DFT results

[harmonic transition-state theory on optB88-vdW//rev-vdW-DF2] H transfer from adsorbed Cp to the Al/Ni-terminated NiAl(110) surface to form cyclo[CCHCHCHCH]* and H* (remark: the same calculation in rev-vdW-DF2 missed its lab check on barriers; the barrier may be too low, as DFT didn't follow the whole path): log10 of the forward rate constant in s⁻¹ (200 °C) = 5.0, log10 of the forward rate constant in s⁻¹ (300 °C) = 6.7, log10 of the forward rate constant in s⁻¹ (400 °C) = 7.9, log10 of the backward rate constant in s⁻¹ (300 °C, per site at unit coverages) = 7.9
[harmonic transition-state theory on RPBE//rev-vdW-DF2] dissociation of HN(CH3)2* into N(CH3)2* and H* on the Si-terminated TiSi(210) surface (lattice parameters b < c < a): log10 of the forward rate constant in s⁻¹ (200 °C) = 3.4, log10 of the forward rate constant in s⁻¹ (300 °C) = 5.2, log10 of the forward rate constant in s⁻¹ (400 °C) = 6.5, log10 of the backward rate constant in s⁻¹ (300 °C, per site at unit coverages) = 9.4, log10 of the reaction probability per collision from the gas (300 °C) = -6.9
[harmonic transition-state theory on r2SCAN+rVV10//rev-vdW-DF2] the reaction MoF6* → MoF5* + F* on Mo(110) precovered with 5.3 NH per nm², 1.12 nm² cell (remark: the same calculation in rev-vdW-DF2 missed its lab check on clean surfaces' barriers; the layer rearranges into a higher form than its reference, and a lower one may exist; DFT didn't follow the whole path; the saddle is mainly another motion than the bond's breaking; may be too fast, as any rise to the separated fragments isn't counted): log10 of the forward rate constant in s⁻¹ (200 °C) = 12.1, log10 of the forward rate constant in s⁻¹ (300 °C) = 12.2, log10 of the forward rate constant in s⁻¹ (400 °C) = 12.2
[harmonic transition-state theory on r2SCAN+rVV10//rev-vdW-DF2] dissociation of adsorbed CH2CNHCH2 into adsorbed CH2CNHCH and H on Ru(0001) (remark: the same calculation in rev-vdW-DF2 missed its lab check on barriers): log10 of the forward rate constant in s⁻¹ (200 °C) = 10.1, log10 of the forward rate constant in s⁻¹ (300 °C) = 10.7, log10 of the forward rate constant in s⁻¹ (400 °C) = 11.1, log10 of the backward rate constant in s⁻¹ (300 °C, per site at unit coverages) = 7.7